{"compound": "NaNbTe2", "space_group": "P6_3/mmc, no. 194", "method": "r2SCAN+rVV10", "heat of formation [eV per atom]": -0.7}
{"compound": "LuRhPdGe2", "space_group": "I-4m2, no. 119", "method": "GGA-PBEsol", "full-QHA αV/3 at 300 K (PBEsol) [ppm/°C]": 13.8, "fraction of the positive thermal expansion canceled by negative-Grüneisen modes at 300 K (PBEsol) [%]": 1}
{"compound": "InSn2IBr4", "space_group": "I4/mcm, no. 140", "method": "r2SCAN+rVV10, averaged at 300 K", "direction-averaged hole mass [m0]": 0.80}
{"compound": "BaCaCdBiAs", "space_group": "Cmc2_1, no. 36", "method": "HSE06 with spin-orbit coupling", "single-axis share of the spin texture at the conduction band minimum in HSE06 [%]": 96, "CBM spin splitting (HSE06) [meV]": 39, "HSE06 band-gap energy (SOC included) [eV]": 0.48, "fraction of the valence-band-edge spin texture along a single axis (HSE06) [%]": 83, "HSE06 spin-splitting energy ΔE at the VBM [meV]": 41, "αR (CBM, HSE06) [eV Å]": 1.11}
{"compound": "ScTi2B4C", "space_group": "R-3m, no. 166", "method": "r²SCAN", "calculated energy band gap [eV]": 0.0}
{"compound": "YPd2Si2", "space_group": "I4/mmm", "system": "wavelength: 800, thickness: 10", "method": "GGA-PBEsol", "CIELAB b*": 13, "C* value in CIELAB colour space": 13, "flat-surface solar absorptance [%]": 40, "luminous transmittance in daylight (10 nm film) [%]": 40, "width of the spectral range with hyperbolic behavior [eV]": 0.00, "reflectance difference between polarizations at 800 nm [points]": 24}
{"compound": "Y7Pt3", "space_group": "P6_3mc, no. 186", "method": "r²SCAN", "crystal density [g cm⁻³]": 7.44, "signed distance to the hull of all other phases (positive above) [meV per atom]": 15, "cohesive energy per atom [eV per atom]": 5.47, "N(EF) [per eV per atom]": 1.13}
{"compound": "In2SeS", "space_group": "C2/c, no. 15", "method": "r2SCAN+rVV10", "total magnetic moment per atom [μ_B/atom]": 0.0}